one Al adatom on Al(111) with substitutional Si at x = 0.25 in the first atomic layer by r2SCAN+rVV10 (remark: the added element's arrangement is assumed) => nearest-neighbor Al distance at the saddle point of the minimum-barrier hop 2.57 Å, adatom height at the transition state of the easiest hop, relative to the clean surface's outermost atom 1.92 Å, adatom local spin magnetic moment, magnitude, by Hirshfeld analysis at the saddle of the minimum-barrier hop 0.00 Bohr magnetons